DFT results

formula, system, functional, remark, distance from Si to its nearest bonded O neighbour [Å], longest Si-O bond distance [Å], bonded Si–C distance [Å], z coordinate relative to the highest non-hydrogen atom of the slab without adsorbate [Å]
dehydrated amorphous SiO2 surface exposing strained silicon atoms and bearing 1.4 free OH groups per square nanometer, "Si atom (bonded to 3 O and C) of intact adsorbed SiPh(OMe)3, θ = 0.69 nm⁻²", r2SCAN+rVV10, "one small patch, and a learned potential made the glass; the surface is metastable, as it has a lower form; at best metastable, as a reacted form is lower", 1.60, 1.73, 1.84, 1.2